| Formula | Case | Functional | Remark | Result |
|---|---|---|---|---|
| organosilicate glass (SiCOH) with two methyl groups to three Si (modelled as Si27C18O45H54) | one N2 molecule, at one cell's bottleneck, centred 1.9 Å from the nearest atom of the undisturbed glass, closest contact N to H 2.29 Å | rev-vdW-DF2 on r2SCAN+rVV10 geometries | not checked against measurements; the glass is a bond-switching model | barrier to permeation (highest point of the easiest path through the glass, relative to the free gas) 0.59 eV; barrier to diffusion (highest point of the easiest path through the glass, relative to the lowest site) 0.73 eV |
| amorphous organosilicate dielectric (SiCOH) containing one -CH3 group per silicon atom (simulated as Si22C22O33H66) | one CO molecule, in the limiting constriction of one cell, whose centre lies 1.5 Å from the nearest atom of the undistorted network, shortest contact 2.38 Å for O···H | r2SCAN+rVV10 | not checked against measurements; the glass is a bond-switching model | barrier to permeation (highest point of the easiest path through the glass, relative to the free gas) 0.40 eV; barrier to diffusion (highest point of the easiest path through the glass, relative to the lowest site) 0.60 eV; zero-point correction to the barrier to permeation 0.04 eV |